Computed values

* Ta3W2Mo (space group No. 10): N12 calculated band-gap energy 0.00 eV
* Sc5GaN6 (space group No. 8): GGA-PBEsol calculated band-gap energy 2.53 eV
* GeSi7 (space group I-42m), +3% biaxial strain in the (001) plane: HSE calculated band-gap energy 0.65 eV
* TiRuCoP2 (space group No. 119): r²SCAN calculated band-gap energy 0.00 eV
* CdHg2Zn2Te5 (space group No. 160): HSE calculated band-gap energy 0.87 eV
* Ge2As2Te5 (space group No. 164): B1WC calculated band-gap energy 0.83 eV
* AgNiP (space group No. 216): HSE calculated band-gap energy 0.00 eV
* Zr4In2BO (space group No. 164): GGA-PBEsol calculated band-gap energy 0.00 eV
* Al2BAs3 (space group No. 119): r2SCANh calculated band-gap energy 1.65 eV
* Ag5Al (space group No. 123): r²SCAN calculated band-gap energy 0.00 eV
* TiW6Ga (space group No. 38): optB88-vdW calculated band-gap energy 0.00 eV
* SrMn2Cl6 (space group P-31m): HSE calculated band-gap energy 5.15 eV
* BaSr3SbBr5 (space group No. 44), -2.4% biaxial strain in the (010) plane, other dimensions held: r2SCAN+D4 calculated band-gap energy 1.58 eV
* GaAl3P2Bi2 (space group R3m), +1.5% biaxial strain in the (0001) plane: PBEsol+D3(BJ) calculated band-gap energy 0.00 eV
* SnPbGe3Si3 (space group No. 6), +1% biaxial strain in the (001) plane: r2SCAN+SOC calculated band-gap energy 0.00 eV
* Nb2W4Mo3 (space group No. 164): GGA-PBEsol calculated band-gap energy 0.00 eV
* K2Na2HgAs2 (space group R-3m): HSE calculated band-gap energy 1.28 eV
* HfGeO4 (space group I41/amd): r2SCAN+D3(BJ)-ATM calculated band-gap energy 5.09 eV
* TaNb2Mo2Rh (space group No. 107), at 16 GPa: HSE calculated band-gap energy 0.00 eV
* Zr3HfCN3 (space group No. 38), on the lattice of Zr3NbCN3: HSE12s+SOC calculated band-gap energy 0.00 eV
* Ca4LaYN4 (space group No. 10): HSE12s calculated band-gap energy 0.00 eV
* BaScSiF (space group No. 129), +1.5% biaxial strain in the (100) plane: HISS (remark: doubtful: the k-points may have missed a band edge, or a crossing of bands) calculated band-gap energy 1.53 eV
* FrTlBr2 (space group No. 166): HSE calculated band-gap energy 4.02 eV
* LaCuGa2Al (space group No. 44): HISS+SOC calculated band-gap energy 0.00 eV
* KNaS (space group No. 129): GGA-PBEsol calculated band-gap energy 2.47 eV
* TiPt4Al (space group No. 65), +2% biaxial strain in the (001) plane: LAK calculated band-gap energy 0.00 eV
* PbSiO4 (space group Cmmm): revPBE0 calculated band-gap energy 2.44 eV
* ZrMoGe2Si2 (space group C2/m): HSE calculated band-gap energy 0.00 eV
* Sr2SnO3Se (space group No. 40): GW (G0W0 from r2SCAN) calculated band-gap energy 4.07 eV
* Ga2Al2P3Sb (space group No. 156): HSE calculated band-gap energy 0.51 eV
* cubic Mn2FeGa, -1% biaxial strain in the (001) plane: HSE12 calculated band-gap energy 0.00 eV
* MgCdSTe (space group No. 156): HSE calculated band-gap energy 1.58 eV